First-principles data

[HSEsol] Sc₃GaO (space group P6₃/mmc), (101̄0) slab, 15.8-Å-thick slab (remark: doubtful: it includes the strain energy of another functional's geometry): surface energy = 1.38 J/m2
[DFT (PBEsol)] Mn₃Co (space group Fm3̄m), (110) slab, 7.9-Å-thick slab (remark: doubtful): surface energy = 2.52 J/m2
[AM05] LaPd₈In₂ (space group P1̄), (010) slab, 6.2-Å-thick slab (remark: doubtful: it includes the strain energy of another functional's geometry): surface energy = 1.47 J/m2
[optPBE-vdW] LiSnS₂ (space group R3̄m), (112̄0) slab, 9.4-Å-thick slab (remark: doubtful: it includes the strain energy of another functional's geometry): surface energy = 0.31 J/m2
[PET-OMat-S (machine-learned potential)] ThRuSi₃ (space group I4mm), (100) slab, 8.4-Å-thick slab: surface energy = 1.44 J/m2
[DFT (PBEsol)] CoNiCu₄ (space group Cm), (010) slab, 4.9-Å-thick slab: surface energy = 2.15 J/m2
[r2SCAN meta-GGA] In₂AlAs₂Sb (space group Cm), (010) slab, 4.3-Å-thick slab: surface energy = 0.47 J/m2
[r²SCAN+SOC] MgLaRhGe₂ (space group I4̄m2), (100) slab, 12.5-Å-thick slab (remark: doubtful: it includes the strain energy of another functional's geometry): surface energy = 1.36 J/m2
[DFT (PBEsol)] PbTe (space group P63/mmc), (11-20) surface, 11.2 Å film: surface energy = 0.40 J/m2
[MACE-MPA-0 (machine-learned potential)] Ac2Cu2O5 (space group C2/m), (110) surface, 7.8 Å film: surface energy = 0.84 J/m2
[PET-OMAD-S (machine-learned potential)] HfTaW₂Si₂ (space group Fmm2), (110) slab, 4.4-Å-thick slab: surface energy = 2.41 J/m2
[r2SCAN meta-GGA] AlHfNbO₆ (space group P4₂nm), (100) slab, 7.0-Å-thick slab: surface energy = 1.35 J/m2
[PET-OMat-S (machine-learned potential)] CsHgInCl₆ (space group P312), (112̄0) slab, 13.5-Å-thick slab: surface energy = 0.06 J/m2
[HSE06 hybrid DFT] FrYO₂ (space group P6₃/mmc), (112̄0) slab, 5.3-Å-thick slab: surface energy = 0.69 J/m2
[r²SCAN+D3(BJ)] Ca₄PtAu (space group P4/mmm), (101) slab, 8.1-Å-thick slab: surface energy = 0.62 J/m2
[SG4] B₅P₂AsSb₂ (space group C2), (100) slab, 11.5-Å-thick slab: surface energy = 1.86 J/m2